[HLE16] Fr2AgInCl6 (Fm-3m): mean electronic relative permittivity = 2.751, long-wavelength refractive index (mean over directions) = 1.659, birefringence (extraordinary less ordinary index) = 0.000
[DFT-PBEsol] La₄Na₂OS₁₁Ta₂ (P1, triclinic), 4.5 GPa: lowest optical phonon at the zone centre (negative if imaginary) = 45.78 cm⁻¹